* BiGa2OF7(101) surface (No. 44): r²SCAN E_surf 0.47 J m⁻²